Task: estimate the ωB97M-V//r²SCAN+rVV10 result for AsH3 adsorbed on dehydrated a-SiO2 (1.4 free OH nm⁻², strained and exposed Si) (in-plane cell area 1.45 nm²) (remark: not checked against measurements; one patch of a glass that a learned potential made; the slab has a lower form).
Answer: molecular adsorption energy, E(surface + molecule) − E(surface) − E(molecule) -0.36 eV

Q: What does r2SCAN meta-GGA give for a Ga atom (bonded to 4 O; 3.57 Å from the defect) at an O vacancy holding one H (charge -1; as H on metal; the missing O was bonded to 2 In, 1 Ga and 1 Zn; nearest metals Ga at 1.7 Å, Zn at 2.6 Å, In at 2.6 Å, In at 3.0 Å and Zn at 3.4 Å) in amorphous InGaZnO4 of low density (4.75 g/cm³) (remark: not checked against measurements; a learned potential made the glass; it may ionize in a larger cell; metals trap two of the electrons, and in HSE06 such forms are almost never as stable as charge +1; includes a lasting rearrangement of the glass; without the cell's charged background, about 0.2 eV higher per unit of positive charge; with the core hole its sign may differ)?
A: The ΔE_B(Ga 1s, initial state) with respect to the pristine-film Ga average is -0.20 eV and the initial-state chemical shift of the Ga 1s XPS binding energy from the same atom's defect-free value is 0.18 eV.

Q: What does one-shot HSE06 on r²SCAN+rVV10 orbitals and geometries give for an isolated slab with 6 metal-atom layers built from bulk P21/c HfO2 in the (-111) orientation (bare slab, 1 Ca_Hf + 1 V_O per 44 Å² cell, Ca in the middle layers) (remark: not checked against measurements; the k-mesh can miss a band edge)?
A: The ionisation energy on the higher-vacuum-level side is 7.60 eV, the ionisation energy I measured to the lower of the slab's two vacuum levels is 7.45 eV, the higher-vacuum-level-side electron affinity is 2.93 eV, the EA (lower-vacuum-level face) is 2.77 eV and the calculated energy gap (counting any surface states) is 4.68 eV.

Q: What does ωB97M-V//r²SCAN+rVV10 give for the reaction Al(Me2amd)* + 2 F* → Al vacancy + AlF2(Me2amd)(g) (Me2amd = N,N'-dimethylacetamidinate) at a top Al atom (originally bonded to 2 O and 2 F) on amorphous Al2O3 film surface carrying 7.2 fluorine atoms per nm² (1.11 nm² slab cell) (remark: not checked against measurements; one patch of a glass that a learned potential made; the surface is metastable, as it has a lower form)?
A: The E_des(etch product) is 3.08 eV.